[HSE06] ordered Mg0.4Cd0.6Se0.4Te0.6(100) surface (Imm2), 4.5 Å slab: mean distance to the closest neighbouring atom = 2.638 Å, film thickness measured between the outermost atomic centers = 2.989 Å, smallest interatomic separation = 2.555 Å
[r2SCAN] SrMgAuAg(11-20) surface (R3m), 7.0 Å slab: mean distance to the closest neighbouring atom = 2.852 Å, film thickness measured between the outermost atomic centers = 4.732 Å, smallest interatomic separation = 2.665 Å
[PBEsol] Ca2Pb(100) surface (Pnma), 7.4 Å slab: mean distance to the closest neighbouring atom = 3.191 Å, film thickness measured between the outermost atomic centers = 6.645 Å, smallest interatomic separation = 3.061 Å
[r2SCAN] PdNiIn3 (P-3m1), (11-20) surface, 4.4 Å film: mean distance to the closest neighbouring atom = 2.670 Å, film thickness measured between the outermost atomic centers = 2.718 Å, smallest interatomic separation = 2.575 Å
[r2SCAN] CoNi3Al3(100) surface (Imm2), 6.6 Å slab: mean distance to the closest neighbouring atom = 2.413 Å, film thickness measured between the outermost atomic centers = 5.667 Å, smallest interatomic separation = 2.338 Å
[r2SCAN] TaCuGe(001) surface (Pnma), 14.7 Å slab: mean distance to the closest neighbouring atom = 2.487 Å, film thickness measured between the outermost atomic centers = 13.53 Å, smallest interatomic separation = 2.373 Å
[PBEsol] ScCoNiGe2(100) surface (I-4m2), 5.7 Å slab: mean distance to the closest neighbouring atom = 2.351 Å, film thickness measured between the outermost atomic centers = 4.628 Å, smallest interatomic separation = 2.196 Å
[r2SCAN] CoNi2Zn(110) surface (P4/mmm), 5.3 Å slab: mean distance to the closest neighbouring atom = 2.436 Å, film thickness measured between the outermost atomic centers = 3.924 Å, smallest interatomic separation = 2.408 Å
[PBEsol] W2MoVO8, (010) film, about 10 Å thick (on the ordered crystal's own axes), with S for the outermost O (remark: doubtful): mean distance to the closest neighbouring atom = 1.973 Å, thickness excluding van der Waals radii = 10.86 Å, nearest-neighbour separation between a substitutional atom and the host film = 2.287 Å
[r2SCAN] CuAl2AsSe2(100) surface (I-4m2), 5.9 Å slab: mean distance to the closest neighbouring atom = 2.393 Å, film thickness measured between the outermost atomic centers = 4.621 Å, smallest interatomic separation = 2.349 Å
[HSE06] LuYO4(010) surface (Cm), 9.1 Å slab: mean distance to the closest neighbouring atom = 1.927 Å, film thickness measured between the outermost atomic centers = 7.378 Å, smallest interatomic separation = 1.438 Å
[r2SCAN] Zr3O(10-10) surface (R-3c), 6.5 Å slab: mean distance to the closest neighbouring atom = 2.190 Å, film thickness measured between the outermost atomic centers = 4.759 Å, smallest interatomic separation = 2.078 Å
[PBEsol] Fe2Pd5(001) surface (C2/c), 10.5 Å slab: mean distance to the closest neighbouring atom = 2.551 Å, film thickness measured between the outermost atomic centers = 9.654 Å, smallest interatomic separation = 2.437 Å
[r2SCAN] ordered Cd0.25Hg0.75S0.5Te0.5(11-20) surface (R3m), 4.4 Å slab: mean distance to the closest neighbouring atom = 2.588 Å, film thickness measured between the outermost atomic centers = 3.139 Å, smallest interatomic separation = 2.473 Å
[r2SCAN] Ti8C2N(001) surface (C2/m), 13.4 Å slab: mean distance to the closest neighbouring atom = 2.066 Å, film thickness measured between the outermost atomic centers = 11.61 Å, smallest interatomic separation = 2.027 Å
[r2SCAN] Ti2VSi6(001) surface (C222), 6.5 Å slab: mean distance to the closest neighbouring atom = 2.517 Å, film thickness measured between the outermost atomic centers = 4.377 Å, smallest interatomic separation = 2.490 Å
[PBEsol] LaUAs2 (P4/mmm), (110) surface, 11.8 Å film: mean distance to the closest neighbouring atom = 2.888 Å, film thickness measured between the outermost atomic centers = 9.141 Å, smallest interatomic separation = 2.793 Å
[r2SCAN] Hf6Zr2N(111) surface (Fm-3m), 20.6 Å slab: mean distance to the closest neighbouring atom = 2.428 Å, film thickness measured between the outermost atomic centers = 18.05 Å, smallest interatomic separation = 2.189 Å
[r2SCAN] Ag5Ga4 (I4/mmm), (100) surface, 9.9 Å film: mean distance to the closest neighbouring atom = 2.757 Å, film thickness measured between the outermost atomic centers = 8.343 Å, smallest interatomic separation = 2.735 Å
[PBEsol] TaRu3, (0001)-oriented film, ~9 Å thick, outermost Ru replaced by Al: mean distance to the closest neighbouring atom = 2.615 Å, thickness excluding van der Waals radii = 6.861 Å, nearest-neighbour separation between a substitutional atom and the host film = 2.755 Å
[PBEsol] TiMnSb(100) surface (P4/nmm), 8.1 Å slab: mean distance to the closest neighbouring atom = 2.410 Å, film thickness measured between the outermost atomic centers = 6.455 Å, smallest interatomic separation = 2.310 Å
[r2SCAN] SrCu4Sn2(101) surface (I4/mcm), 11.2 Å slab: mean distance to the closest neighbouring atom = 2.604 Å, film thickness measured between the outermost atomic centers = 10.12 Å, smallest interatomic separation = 2.400 Å
[PBEsol] RuRh2Co(110) surface (P4/mmm), 3.7 Å slab: mean distance to the closest neighbouring atom = 2.424 Å, film thickness measured between the outermost atomic centers = 1.845 Å, smallest interatomic separation = 2.378 Å
[PBEsol] SmTlS2 (R-3m), (11-20) surface, 6.1 Å film: mean distance to the closest neighbouring atom = 2.802 Å, film thickness measured between the outermost atomic centers = 4.038 Å, smallest interatomic separation = 2.714 Å